| Crystal | Space group | Method | Result |
|---|---|---|---|
| rhombohedral NaSr3Be3(BO3)3F4 | R3m, rhombohedral | r2SCAN meta-GGA | rms displacement at 298 K (Na, c) 0.098 Å; rms displacement at 298 K (Na, perpendicular to c) 0.157 Å; rms displacement at 298 K (Sr, c) 0.092 Å; rms displacement at 298 K (Sr, perpendicular to c) 0.098 Å; rms displacement at 298 K (Be, c) 0.089 Å; rms displacement at 298 K (Be, perpendicular to c) 0.085 Å |
| orthorhombic RbCe2Se6 | Immm, orthorhombic | r2SCAN+rVV10 | plasma frequency 0.53 eV; rms Fermi velocity 0.66 ×10⁵ m/s; resistivity times mean free path 124 ×10⁻¹⁶ Ω m²; lowest plasma frequency 0.05 eV; highest plasma frequency 0.90 eV; resistivity times mean free path along best axis 43.2 ×10⁻¹⁶ Ω m² |